Computed values

According to r2SCAN+rVV10, orthorhombic ZnRuF7 (C2221) has a density of 4.52 g/cm³, an energy above competing phases of -13 meV/atom and a cohesive energy of 3.80 eV/atom.